With DFT (r2SCAN), we obtain for interstitial fluorine impurity in an asymmetric Σ75 coincidence boundary of fcc copper, (3 -4 0)/(2 -11 10), 52.2° (site at rank 3 of 62 in descending stability according to a machine-learned interatomic potential, solute atoms per area 1.04 nm⁻²) (remark: may depend on the cell's size) a minimum F–Cu separation of 2.02 Å, a Bader charge on the fluorine solute of -0.78 e and a V_Voronoi(F solute) of 11.8 Å3.